Calculated properties

formula; symmetry; method; remark; result
wurtz-stannite Cu2MgSiSe4; -; r2SCAN, averaged at 300 K; -; avg. mh* 0.91 m₀
O4 Pb2 Th1; I4/mmm; HSE06; -; calculated band-gap energy 2.65 eV
B4 Ho1 Sc1; Immm; r2SCAN; -; room-temperature resistivity 12.5 micro-ohm cm
As2 Ge1 O7 Si1; P1; r2SCAN+rVV10; -; mean atomic volume 15.6 Å^3/atom
BaTaVO6; Pc; r2SCAN, of the electrons alone, at long wavelengths; -; "refractive index (RI) 2.212; linear birefringence 0.094"
Au1 Hf1 Te3 Tl1; P21/m; r2SCAN; without LO-TO splitting; highest Γ-point phonon frequency 172 cm⁻¹
Na2AgSb; Cmcm; r2SCAN, of the electrons alone, at long wavelengths; -; "linear birefringence 0.897; refractive index (RI) 3.222"
Al1 F6 Ga1; R-3; r2SCAN+rVV10; -; calculated band-gap energy 7.47 eV